With GGA-PBEsol, we obtain for the (101) facet of N2 O1 Zr2 (space group I4/mmm, no. 139) (film thickness 3.8 Å) a VBM depth below vacuum of 5.18 eV.
Calculations on the (100) facet of Ga2 La1 Pd1 Rh1 (space group P4/nmm, no. 129) (film thickness 6.5 Å) with HSE06 hybrid DFT yield an electronic DOS in a window of about ±0.2 eV centered on the Fermi energy of 0.552 states/eV per atom.
Calculations on the (010) facet of Be1 Cl3 Rb1 (space group Cmc21, no. 36) (film thickness 13.7 Å) with WC yield a VBM depth below vacuum of 6.71 eV.
Calculations on Ag1 Ga1 Mg1 Se3 (space group Cm, no. 8) with r2SCAN meta-GGA yield an a-axis length of 13.77 Å, a lattice parameter b of 4.077 Å, a lattice parameter c of 6.032 Å and an angle between the a and c axes of the conventional cell of 115.7 deg.
With HSE06 hybrid DFT, we obtain for Ag2 Cu1 Te4 V1 (space group P-42m, no. 111) a median optical transition energy of 4.000 eV.
With GGA-PBEsol, we obtain for Al3 Ga2 In1 Te6 (space group Cm, no. 8) an atomic volume of 25.3 Å3/atom.
With r2SCAN meta-GGA, we obtain for the (010) surface of Rb2CaSn2Se4 (space group C2/m) (4.2 Å film) a VBM depth below vacuum of 4.72 eV.
With GGA-PBEsol, we obtain for the (100) facet of Ag2 La1 Pd5 (space group I4/mmm, no. 139) (film thickness 8.3 Å) (remark: doubtful) an electronic DOS in a window of about ±0.2 eV centered on the Fermi energy of 0.365 states/eV per atom.